DFT results

When cubic LiCu3TiTe4 [#215] is calculated with WC, the effective mass of electrons is 1.28 m0.
We ran r²SCAN+rVV10 on trigonal NiCo2Sn2 [#156] and found that its atomic volume is 15.0 Å^3/atom.
We ran BEEF-vdW on NbAgCoNi3 [R3m] and found that its electronic DOS in a window of about ±0.4 eV centered on the Fermi energy is 0.978 states/eV per atom and its mixing energy relative to NbAgCo4 and NbAgNi4 in the F-43m structure is 14.74 meV/atom.
When TaRu3B [Pm-3m] is calculated with DFT (PBEsol), the resistivity ρ at 300 K is 14.7 μΩ·cm.
We ran r2SCAN meta-GGA on cubic CsRbKP [#216] and found that its atomic volume is 35.5 Å^3/atom.
We ran SevenNet-0 (machine-learned potential) on rhombohedral potassium thioantimonite [#160] and found that its C11 is 10.10 GPa, its C12 is 5.49 GPa, its C13 is 14.13 GPa, its C33 is 29.34 GPa and its C44 is 3.47 GPa.
We ran r2SCAN meta-GGA on triclinic CaZrSiGeO7 [#1] (remark: doubtful: the cell and its end members may not have kept one structure) and found that its mixing energy relative to CaZrSi2O7 and CaZrGe2O7 in the C2 structure is 2.070 meV/atom.
We ran r²SCAN+D3(BJ) on monoclinic W3MoS4O4 [#6] (uniaxial [100] strain of -1%) and found that its atomic volume is 14.6 Å^3/atom.
When cubic Ta3VPt4Al4 [#215] is calculated with HISS, the atomic volume is 17.7 Å^3/atom.
When orthorhombic SrCaSc2Sb2O2 [#25] is calculated with r2SCAN meta-GGA, the formation energy is -2.26 eV/atom.
We ran DFT (PBEsol) on ScIn3GaN5 [R3m] and found that its lowest optical phonon frequency at Γ (imaginary shown as negative) is 50.11 cm⁻¹, its κ_l,avg (300 K) is 41.67 W/(m·K), its lattice thermal conductivity κ_⊥ (normal to c) at 300 K is 51.50 W/(m·K) and its isotopically pure lattice thermal conductivity κ_pure at 300 K, averaged over x, y and z is 42.27 W/(m·K).
When orthorhombic MoRu3 [#59] is calculated with PET-OMAD-S (machine-learned potential), the atomic volume is 13.8 Å^3/atom.